[r2SCAN] AlSb [F-43m], Si on Sb's site at the Al core of the 30° Shockley partial, Burgers vector 1/6⟨112⟩, line along ⟨110⟩, glide plane (111), core structure: glide set, with its core atoms paired along the line, one defect per 17.5 Å of line: Si nearest-neighbour distance at the dislocation core (q = -1) = 2.42 Å, net atomic charge of Si at the dislocation core from Löwdin population analysis, charge state -1 = -0.38 e, distance from the dislocation core center to the most stable site, q = -1 = 6.7 Å, excess Voronoi volume of its most stable site in the clean dislocation core, for charge state -1 = -2.4 %